formula & symmetry & functional & result \\
\hline
Sr2Pt4Ga3Bi & P-4m2 & DFT-r2SCAN & nearest neighbours (Pt–Ga) 2.48 Å; nearest neighbours (Pt–Bi) 2.72 Å; nearest neighbours (Sr–Pt) 3.33 Å \\
Ti3GaC & Cmmm & DFT-r2SCAN & nearest neighbours (Ti–C) 2.05 Å; nearest neighbours (Ti–Ga) 2.88 Å \\
Ca2Cu3P4Zn & P-4m2, tetragonal & DFT-r2SCAN & nearest neighbours (Cu–P) 2.30 Å; nearest neighbours (Zn–P) 2.46 Å; nearest neighbours (Ca–Cu) 3.10 Å \\
CrGa2V5 & P-4m2, tetragonal & DFT-r2SCAN & nearest neighbours (V–V) 2.37 Å; nearest neighbours (V–Cr) 2.41 Å; nearest neighbours (V–Ga) 2.68 Å \\